Simulation summary

1. tetragonal ordered Mg₀.₅Zn₀.₅Se in P4̄m2, tetragonal, Pd interstitial (Pdᵢ), alloy with an ordered atomic arrangement: HSE06 hybrid DFT shortest Pd–Zn separation, defect charge +2 2.75 Å, shortest Pd–Zn separation, defect charge +1 2.65 Å, shortest Pd–Se separation, defect charge 0 2.67 Å